WU2 [I4/mmm, #139], neutral V_{U}, in the tungsten-rich limit, using a cell of 27 atoms
functional: DFT-PBEsol
E_f: 2.55 eV

Ir2AgZn9 [P4/mmm], Cd substituting for Zn (site 1 of 4), 1 in 36
functional: DFT-PBEsol
N(E) within ~0.4 eV of EF: 0.296 states/eV per atom

C49 titanium disilicide [Cmcm, #63], (110) facet, film thickness 17.0 Å
functional: OFR2
E_vac − EF: 3.30 eV
experiment: TiSi2 (Fddd): work function 4 eV

AgPrSb2 [P4/nmm, #129]
functional: DFT-PBEsol
net magnetization: 0.48 Bohr magnetons per atom

AlGa3As3Sb [Cm]
functional: MACE-MPA-0 (machine-learned potential)
E_form: -0.31 eV per atom

ZnCuHf4 [P4/mmm, #123]
functional: MACE-MPA-0 (machine-learned potential)
volume: 19.3 Å^3/atom

GaIn2NSb2 [P3m1, #156], (11-20) facet, film thickness 4.1 Å
functional: DFT-PBEsol
γ_surf: 0.23 J/m2

Zn3SrBa2O6 [C2, #5]
functional: MACE-MPA-0 (machine-learned potential)
volume: 17.0 Å^3/atom

TaHfSSe3 [P3m1, #156], neutral V_{S}, 24-atom host supercell
functional: r2SCAN+D3(BJ)
mean radial shift ⟨Δr⟩ of the defect's first neighbours (negative if inward): 0.418 Å
maximum host-atom displacement: 0.455 Å

BiCa8Sb5 [I-4, #82], Al_{Sb} (site 1 of 2), 1/10 substitution
functional: DFT-PBEsol
N(E) within ~0.4 eV of EF: 0.397 states/eV per atom

HfSn3S7Se [Cm], Sb substituting for S (site 5 of 7), 1 in 14
functional: BEEF-vdW
calculated E_LUMO − E_HOMO: 0.000 eV

InZn2LaMg [I-4m2, #119], Ge_{In}, 1/5 substitution
functional: BEEF-vdW
N(E) within ~0.4 eV of EF: 0.542 states/eV per atom

PdAuIn2 [P-3m1], (10-10) surface, 7.3 Å film
functional: DFT-r2SCAN
mean nearest-neighbour distance: 2.698 Å
separation of the film's two opposite outermost atomic planes: 5.637 Å
separation of the closest pair of atoms: 2.683 Å

AgPtRu2 [R3m, #160]
functional: DFT-HSE06
calculated VBM–CBM gap: 0.00 eV

Rh12PtCo2 [I4/m, #87]
functional: DFT-r2SCAN
volume: 13.6 Å^3/atom

Ag2SnTe3 [Cmc21], (110) surface, 6.7 Å film
functional: DFT-HSE06
ionization potential (IP): 5.57 eV

FeCuBr2I2 [P1, #1]
functional: r2SCAN+rVV10
calculated largest gap near EF: 0.887 eV
calculated E_LUMO − E_HOMO: 0.887 eV

Sn2LaSb [P4/mmm, #123]
functional: DFT-PBEsol
N(E) within ~0.4 eV of EF: 0.613 states/eV per atom

CuNiMg4 [P4/mcc, #124], (101) facet, film thickness 8.0 Å
functional: r2SCAN+rVV10
N(E) within ~0.2 eV of EF: 0.418 states/eV per atom

CuH3NCl [I213], neutral N vacancy, 48-atom cell, from the pure elements
functional: mBEEF
remark: doubtful: it includes the strain energy of another functional's geometry
E_f: 4.36 eV

Ga2MnMo3C2 [P3m1, #156], neutral V_{Mo} (site 1 of 3), 32-atom host supercell
functional: PBEsol+DMFT
largest local d moment surviving at long times in the paramagnet: 1.976 μB
maximum short-time (τ = 0) d-shell moment: 2.626 μB

AlNaP2Se6 [C2, #5]
functional: DFT (LDA)
electron effective mass: 0.27 m_e

AlOs, (110) slab, thickness of about 11 Å, with substitution of the outermost Os by Ir
functional: DFT-PBEsol
N(E) within ~0.2 eV of EF: 0.666 states/eV per atom

Y4SiPTe2 [P2/m, #10]
functional: r2SCAN+SOC
N(E) within ~0.4 eV of EF: 0.275 states/eV per atom

InGeTe3 [R-3], sheet, 2 layers
functional: TM
ionization potential (IP): 5.31 eV

MgRb2Cl2Br2 [I4/mmm, #139], (100) facet, film thickness 5.0 Å
functional: DFT-PBEsol
ionization potential (IP): 6.06 eV

plumbous oxide [P6_3mc, #186], nanosheet, 4-layer stack
functional: rVV10
remark: doubtful
harmonic average of the effective mass of holes over crystal directions: 2.954 m_e

YMn2Ge2 [I4/mmm], neutral Ge vacancy, 25-atom cell
functional: LDA+SOC
N(E) within ~0.4 eV of EF: 0.930 states/eV per atom
total spin moment per cell: 24.96 μB
largest local spin magnetic moment μ_spin: 2.760 μB
maximum magnitude of the site-projected orbital moment: 0.025 μB

Ga2AsSb [Pmn2_1, #31], Zn_{Ga} (site 3 of 4), 1/16 substitution
functional: DFT-r2SCAN
unit-cell edge length a: 4.133 Å
cell parameter along the b axis: 16.72 Å
unit cell dimension c: 5.922 Å
mean distance between the dopant and its 4 nearest neighbours: 2.531 Å
volume change per atom: -0.331 %

RhSnTe [P21/c], (001) surface, 12.0 Å film
functional: HISS+SOC
calculated VBM–CBM gap: 0.00 eV

Nb9Te4Se2 [C2/m, #12]
functional: r2SCAN+D3(BJ)
volume: 21.4 Å^3/atom

GaAgSO [I2_12_12_1, #24]
functional: DFT-PBEsol
formation energy referenced to the I-42d phases of AgGaS2 and AgGaO2: 13.05 meV/atom